DFT results

Within HSE06, the (11-20) surface of Sr2YS3 [P-3m1] (8.1 Å film) is found to have a calculated band gap of 0.00 eV.
BaSrAu4 [P6/mmm] was studied in TASK, where its calculated band gap equals 0.00 eV.
Within r2SCAN, Si2PN [P2/m] is found to have a calculated band gap of 0.32 eV.
Within LDA, Zr3CoSi2 [Pnma] is found to have a calculated band gap of 0.00 eV.
CrAl(010) [Pnma] (8.3 Å film) was studied in PBEsol+DMFT, where its calculated band gap equals 0.00 eV.
A (0001)-oriented slab of Zr3In (about 10 Å thick, with Sn for the outermost In) was studied in HSE06, where its calculated band gap equals 0.00 eV.
Within r2SCAN+SOC, the (100) surface of SrPd2Sb [Pnma] (11.6 Å film) is found to have a calculated band gap of 0.00 eV.
Co3Pt2Ni4(100) [C2/m] (11.4 Å film) was studied in HISS, where its calculated band gap equals 0.00 eV.
Within GW (G₀W₀@HSE06), AgCd2AlS4 [I-42m] is found to have a calculated band gap of 2.88 eV.
The (110) surface of Co3CuAl4 [P4/mmm] (10.0 Å film) was studied in BEEF-vdW, where its calculated band gap equals 0.00 eV.
RuIr2Co2 [P-3m1] was studied in mBEEF, where its calculated band gap equals 0.00 eV.
Within HSE06+D3(BJ), a nanosheet of InGaSe3 [Cmc2_1] (2 layers) is found to have a calculated band gap of 2.03 eV.
Within PBEsol+DMFT, Y6Ni2LiCu3Al6 [P-6] is found to have a calculated band gap of 0.00 eV.
A nanosheet of W2S3Te [P2/m] (1 layer) was studied in r2SCAN+D3(BJ)-ATM+SOC, where its calculated band gap equals 1.41 eV.
Within HSE06, SrCu3(10-10) [P6_3/mmc] (10.8 Å film) is found to have a calculated band gap of 0.00 eV.
Within HSE06, the (11-20) surface of BaRhTeO6 [P312] (10.5 Å film) is found to have a calculated band gap of 2.42 eV.